Formula  Symmetry  System  Method  Surface energy [J/m2]
Ti$_{3}$CrCo$_{2}$  Cmmm, No. 65  (131) facet, treated as non-magnetic  r2SCAN  2.51